Computed values

Compound & System & Functional & Remark & Core-level Co 2p3/2 binding energy (from the Fermi level, calibrated to one measured line) [eV] \\
\hline
bare Co(0001) & surface Co atom (bonded to 9 Co, and to 2 C of the adsorbate; 0.2 Å above the adsorbate-free surface's top heavy atom; one of 2 alike) beside intact adsorbed RuCp2, coverage 1.19 per nm² & r2SCAN ΔSCF on r2SCAN+rVV10 geometries & its lab check passed, but had no case like this; partly dissociated, with a bond stretched by over 18%; its calibration, in a metal, may not carry over; at best metastable, as a reacted form is lower; about the mean of a spin-split line & 778.28 \\